Simulation summary

the gas-phase dissociative ionization e⁻ + CHF2CF2CH2F → CHF2CF2CHF⁺ + H + 2 e⁻, parent molecule: 1,1,2,2,3-pentafluoropropane / PBE0-D3(BJ)//ωB97X-D3(BJ) / 0 K thermochemical threshold energy 13.32 eV